Computed values

formula  symmetry  theory  E_form [eV per atom]  experiment
Rb2ZrTe3  P21/c  r²SCAN  -1.23  -
GdAg7Mn7InF48  P1  r2SCAN+U  -2.26  -
BaCaSi  P4/nmm  r2SCAN+rVV10  -0.55  -
InTh5Te4  Pmma  optB88-vdW  -0.91  -
AgSnF5  C2/c  r²SCAN  -2.26  -
HgMn6O13  P-1  r2SCAN+U  -1.64  -
Sc2ZrO  Cmmm  r²SCAN  -1.57  -
Sn3O2F2  Fdd2  r2SCAN+rVV10  -1.81  -
Pd15CuBeBi7  P1  r²SCAN  -0.22  -
SrLaTa4N8  Amm2  r²SCAN  -1.40  -
AlAsO4  P3121  r2SCAN+rVV10  -2.21  formation enthalpy -1431.1 kJ/mol (298.15 K)
Li2MgSiC2  I-42d  r²SCAN  -0.01  -